Computed values

PBEsol gives the (11-20) surface of SnSi3 (space group P3m1) (4.0 Å film, hydrogen-capped) a surface energy relative to the bulk and H2 molecules of 0.170 J/m². r2SCAN predicts that MoGe2 (space group Pnma, No. 62) (remark: doubtful: it includes the strain energy of another functional's geometry) has a formation energy of -0.2 eV/atom.